{"compound": "tetragonal Sc4RhPd3", "space_group": "P4/mmm", "method": "DFT (r2SCAN)", "phonon resistivity ρ_ph perpendicular to c at room temperature [μΩ-cm]": 12.26, "phonon-limited resistivity along the c axis at room temperature [μΩ-cm]": 10.92, "λ": 0.276, "electronic MFP λ_e (T = 300 K) [nm]": 9.206}
{"compound": "hexagonal Ni6GeSi2", "space_group": "P-62m", "method": "DFT (r2SCAN)", "phonon resistivity ρ_ph perpendicular to c at room temperature [μΩ-cm]": 16.59, "phonon-limited resistivity along the c axis at room temperature [μΩ-cm]": 10.58, "λ": 0.205, "electronic MFP λ_e (T = 300 K) [nm]": 12.07}
{"compound": "MgY2S3", "space_group": "P-3m1", "method": "DFT (r2SCAN)", "phonon resistivity ρ_ph perpendicular to c at room temperature [μΩ-cm]": 39.73, "phonon-limited resistivity along the c axis at room temperature [μΩ-cm]": 515.5, "λ": 0.666, "electronic MFP λ_e (T = 300 K) [nm]": 5.296}
{"compound": "hexagonal TaSi2C3", "space_group": "P63mc", "method": "DFT (r2SCAN)", "phonon resistivity ρ_ph perpendicular to c at room temperature [μΩ-cm]": 142.4, "phonon-limited resistivity along the c axis at room temperature [μΩ-cm]": 102.8, "λ": 0.852, "electronic MFP λ_e (T = 300 K) [nm]": 1.794}
{"compound": "ZrHf3Al2C2", "space_group": "P3m1", "system": "on the lattice of ZrNb3Al2C2", "method": "DFT-PBEsol", "phonon resistivity ρ_ph perpendicular to c at room temperature [μΩ-cm]": 12.59, "phonon-limited resistivity along the c axis at room temperature [μΩ-cm]": 39.38, "λ": 0.240, "electronic MFP λ_e (T = 300 K) [nm]": 10.05}
{"compound": "NiCu3", "space_group": "P4/mmm", "observed": "Cu0.75Ni0.25 (alloy, Fm-3m): resistivity = 30.6 μΩ cm (polycrystal, 293 K, annealed, nominal composition)", "method": "DFT (r2SCAN)", "phonon resistivity ρ_ph perpendicular to c at room temperature [μΩ-cm]": 3.090, "phonon-limited resistivity along the c axis at room temperature [μΩ-cm]": 2.950, "λ": 0.133, "electronic MFP λ_e (T = 300 K) [nm]": 26.11}
{"compound": "Si4C3Ge", "space_group": "P-43m", "system": "-1.5% biaxial strain in the (001) plane", "method": "DFT (r2SCAN)", "remark": "doubtful", "phonon resistivity ρ_ph perpendicular to c at room temperature [μΩ-cm]": 40.13, "phonon-limited resistivity along the c axis at room temperature [μΩ-cm]": 40.72, "λ": 0.160, "electronic MFP λ_e (T = 300 K) [nm]": 20.70}
{"compound": "V3Mo5", "space_group": "P4/mmm", "method": "DFT (r2SCAN)", "phonon resistivity ρ_ph perpendicular to c at room temperature [μΩ-cm]": 5.501, "phonon-limited resistivity along the c axis at room temperature [μΩ-cm]": 6.532, "λ": 0.319, "electronic MFP λ_e (T = 300 K) [nm]": 14.20}
{"compound": "hexagonal TaTi2AlB8", "space_group": "P6/mmm", "method": "DFT (r2SCAN)", "phonon resistivity ρ_ph perpendicular to c at room temperature [μΩ-cm]": 13.87, "phonon-limited resistivity along the c axis at room temperature [μΩ-cm]": 21.54, "λ": 0.347, "electronic MFP λ_e (T = 300 K) [nm]": 11.59}
{"compound": "HfPtPd2", "space_group": "P4/mmm", "method": "DFT (r2SCAN)", "phonon resistivity ρ_ph perpendicular to c at room temperature [μΩ-cm]": 10.53, "phonon-limited resistivity along the c axis at room temperature [μΩ-cm]": 10.22, "λ": 0.050, "electronic MFP λ_e (T = 300 K) [nm]": 66.58}
{"compound": "hexagonal ordered In0.5Al0.5Ag3", "space_group": "P-6m2", "method": "DFT (r2SCAN)", "phonon resistivity ρ_ph perpendicular to c at room temperature [μΩ-cm]": 7.617, "phonon-limited resistivity along the c axis at room temperature [μΩ-cm]": 5.780, "λ": 0.366, "electronic MFP λ_e (T = 300 K) [nm]": 15.08}
{"compound": "trigonal HfTi3Ga2N2", "space_group": "P3m1", "method": "DFT (r2SCAN)", "phonon resistivity ρ_ph perpendicular to c at room temperature [μΩ-cm]": 21.73, "phonon-limited resistivity along the c axis at room temperature [μΩ-cm]": 50.71, "λ": 0.322, "electronic MFP λ_e (T = 300 K) [nm]": 7.200}